DFT results

Task: estimate the r2SCAN+rVV10 result for La₄Sb₂N₂Se [C2/m] (remark: metallic, and in good metals electrons carry most of the heat).
Answer: Pugh's ductility index (B/G) 1.72, longitudinal speed of sound 3.55 km/s, vt 2.03 km/s, Debye-averaged speed of sound 2.26 km/s, Debye temp. 219 K and κL,min 0.45 W/(m·K)

Q: What does r2SCAN+rVV10 give for C₁₂H₁₂N₂S₂ [P2₁/c]?
A: The ΔE_hull is 188 meV/atom, the cohesive energy per atom is 4.88 eV per atom and the volumetric mass density is 1.50 g/cm3.